{"compound": "La2CoSnO6", "space_group": "Fm-3m, no. 225", "system": "P = 2.5 GPa", "method": "GGA-PBE", "lattice constant a [Å]": 7.939, "calculated density [g/cm^3]": 7.320, "⟨d_NN⟩ [Å]": 2.114, "distance from cobalt to the closest atom in its first coordination shell [Å]": 1.926, "maximum first-shell Co–neighbour separation r_max [Å]": 1.926, "volume change [%]": -4.237}
{"compound": "Ba2FeNbO6", "space_group": "P4/mmm, no. 123", "system": "+1.5% isotropic strain within the (001) plane", "method": "GGA-PBEsol", "lattice constant a [Å]": 4.053, "lattice constant c [Å]": 8.141, "calculated density [g/cm^3]": 6.450, "⟨d_NN⟩ [Å]": 2.150, "distance from oxygen to the closest atom in its first coordination shell [Å]": 1.950, "maximum first-shell O–neighbour separation r_max [Å]": 2.121}
{"compound": "CoPt2Si6", "space_group": "I4/mmm, no. 139", "method": "GGA-PBEsol", "lattice constant a [Å]": 3.890, "lattice constant c [Å]": 17.55, "calculated density [g/cm^3]": 7.723, "⟨d_NN⟩ [Å]": 2.400, "distance from cobalt to the closest atom in its first coordination shell [Å]": 2.333, "maximum first-shell Co–neighbour separation r_max [Å]": 2.333}
{"compound": "In6AsSb5", "space_group": "P-4m2, no. 115", "method": "GGA-PBE", "lattice constant a [Å]": 4.647, "lattice constant c [Å]": 19.62, "calculated density [g/cm^3]": 5.380, "⟨d_NN⟩ [Å]": 2.832}